Calculated properties

With r2SCAN+U, we obtain for BiCoO(PO₄) in #14 a shear modulus of 45 GPa and a Young's modulus of 115 GPa.
Calculations on stannous sulfate in #62 with r2SCAN yield a net magnetic moment of 0.00 μB per atom.
Calculations on Sn₃Sb₂Te₂ in #166 with r2SCAN, for the best-conducting or the mean polarisation yield an energy of the lowest plasmon for the best-conducting or the mean polarisation of 14.93 eV.
Calculations on Nd4NiSi3O13 in P63 with r2SCAN yield a bulk modulus of 139 GPa.
With r2SCAN+rVV10, we obtain for MgZnSi₂P₄ in #5 a net magnetic moment of 0.00 μB per atom.
Calculations on Rb2Si4O9 in P-1 with r2SCAN yield a density of 2.81 g/cm³, an energy above competing phases of -2 meV/atom and a cohesive energy of 5.91 eV/atom. In experiments on Rb2Si4O9 (amorphous), the density is 2.862 g/cm³.
Calculations on Y2Cu2O5 in Pnma with Boltzmann equation in r2SCAN+U (remark: without scattering by spins) yield a ratio of the best direction's lattice thermal conductivity to the worst's at 300 K by the Boltzmann equation in r2SCAN+U of 1.03, a lattice thermal conductivity in its worst direction at 300 K by the Boltzmann equation in r2SCAN+U of 6.42 W/(m K) and a mean lattice thermal conductivity in r2SCAN+U at 300 K of 6.50 W/(m K).
With r2SCAN+U, we obtain for MnTe2O5 in Pbcn a net magnetic moment of 0.00 μB per atom.
Calculations on BaLa₂NbN₄F in #140 with r2SCAN yield a volume of 16.6 Å³ per atom.
With HSE06, we obtain for Mg2Hf2Te4IBr3 in P3m1 (remark: without spin-orbit coupling) a computed band gap of 0.09 eV.
With ensemble Monte Carlo (on r2SCAN's valleys corrected by HSE06), we obtain for MgZnO₂ in #166 (remark: still rising where the simulation ends) a maximum drift velocity of electrons of 2.58 10⁷ cm/s.
With r2SCAN, we obtain for LaBi3Ge3Se3S9 in Cc a lattice thermal conductivity in its best direction at 300 K by the Boltzmann equation in r2SCAN of 0.41 W/(m K).
With r2SCAN, we obtain for a (111)-oriented Mg₄B₆O₁₂Te surface in #217 a surface energy of 1.18 J/m².
Calculations on a (101̄0)-oriented Mg₃Ta₆O₁₁ surface in #164 with r2SCAN yield a surface energy of 1.76 J/m².
With r2SCAN with independent particles and HSE06's gap, at long wavelengths, we obtain for cubic scandium oxide (gap: HSE06, wavelength: 589, thickness: 500) a long-wave refractive index by independent particles of 1.98 and a long-wave birefringence by independent particles of 0.000. When it is measured, the refractive index is 1.994 (at 589 nm).
With HSE06+D3, we obtain for GeSbS in #52 a formation energy of -0.17 eV per atom.
Calculations on Ba₇Ru₂O₁₂ in #18 with HSE06 yield a computed least direct gap of 2.86 eV.
With PBEsol, we obtain for a (331)-oriented LiPtAl₂ surface in #225 a surface energy of 1.37 J/m².
With r2SCAN, we obtain for Cr5Ge3 in I4/mcm a highest zone-centre line's slope with pressure of 5.36 cm⁻¹ per GPa, a highest zone-centre line's Grüneisen parameter of 1.59, a highest Raman-active line's slope with pressure of 4.70 cm⁻¹ per GPa, a least Grüneisen parameter of a zone-centre line above 50 cm⁻¹ of 0.69, a bulk modulus under hydrostatic pressure of 81 GPa and a highest vibration at Γ, without the longitudinal shift of 273 cm⁻¹.
With r2SCAN, we obtain for Ruddlesden-Popper SrLa₂Al₂O₇ in #139 a bulk modulus of 177 GPa. Experimentally, SrLa2Al2O7 (I4/mmm) has a bulk modulus of 137 GPa.
With r2SCAN, we obtain for a (131)-oriented La₂Bi₂Ti₃O₁₂ surface in #41 a surface energy of 1.09 J/m².
Calculations on MgAl₃SiAs₅ in #20 (temperature: 300) with Boltzmann equation in r2SCAN yield a mean lattice thermal conductivity in r2SCAN at 300 K of 31.8 W/(m K), a lattice thermal conductivity in its worst direction at 300 K by the Boltzmann equation in r2SCAN of 25.12 W/(m K), a ratio of the best direction's lattice thermal conductivity to the worst's at 300 K by the Boltzmann equation in r2SCAN of 1.40 and a mean width of the phonons, as a share of their frequency, at 300 K by the Boltzmann equation in r2SCAN of 0.38 %.
Calculations on Ca₃Ta₂Si in #129 with r2SCAN yield a shear modulus of 28 GPa and a Young's modulus of 72 GPa.
Calculations on LiAl₂Ti₂NbO₁₀ in #38 with r2SCAN yield an electronic permittivity of 4.17, a lowest optical vibration at Γ of 109 cm⁻¹, a highest vibration at Γ, with the longitudinal shift of 957 cm⁻¹, a lowest polar vibration of 109 cm⁻¹ and a static birefringence of 2.08.
Calculations on barium oxide in #194 (carriers: electrons) with a model fitted to full electron-phonon transport (PBEsol, on bands fitted to HSE06's) yield a best power factor with electrons, as a mean over directions, by a model fitted to full matrix elements of 1.4 μW/(cm K²).
Calculations on Ra4ZrTi2SnO12 in P63mc with G0W0@r2SCAN yield a complexity factor of the holes by G0W0 of 1.0, an assured complexity factor of the holes by G0W0 of 1.0 and an assured density-of-states mass of the holes by G0W0 of 3.87 mₑ.
With r2SCAN, we obtain for MnFeSi₂ in #225 a volume of 10.3 Å³ per atom.
Calculations on half-Heusler MgPtSn with PBEsol yield a net magnetic moment of 0.00 μB per atom.
Calculations on Ag3PS4 in I-42m with r2SCAN+rVV10 yield a net magnetic moment of 0.00 μB per atom.
With r2SCAN, we obtain for trinickel silicide in #194 a formation energy of -0.41 eV per atom. When Ni3Si (β', cubic, Pm-3m) is measured, the formation enthalpy is -35.5 kcal/mol.
Calculations on the (112) surface of ZnBeSe2 in P-4m2 with r2SCAN yield an ionization potential of 6.07 eV.
Calculations on BaBi3O4SeI in P4/nmm with r2SCAN yield a volume of 21.8 Å³ per atom.